First-principles data

Task: estimate the revPBE result for TaNiSi (No. 216).
Answer: formation enthalpy -0.3 eV/atom

Q: What does PBE give for ZrW5N6 (No. 12)?
A: The formation enthalpy is -0.2 eV/atom.

Task: estimate the PW91 result for galena (PbS) (No. 225).
Answer: formation enthalpy -0.6 eV/atom
Experiment gives it a formation enthalpy of -98.3 kJ/mol, or -0.509 eV/atom (galena, 298.15 K).

Q: What does PET-OMat-S (machine-learned potential) give for In2GaAs3 (No. 186)?
A: The formation enthalpy is -0.2 eV/atom.

Task: estimate the PBEsol result for ordered HgSe0.25Te0.75 (No. 160).
Answer: formation enthalpy -0.1 eV/atom

Q: What does SevenNet-0 (machine-learned potential) give for Sc3Ge2N3O4 (No. 119)?
A: The formation enthalpy is -1.6 eV/atom.

Q: What does PET-OMAD-S (machine-learned potential) give for PbZn2PAs (No. 99)?
A: The formation enthalpy is 0.0 eV/atom.

Task: estimate the PBEsol result for NiCuSn2 (No. 164).
Answer: formation enthalpy -0.2 eV/atom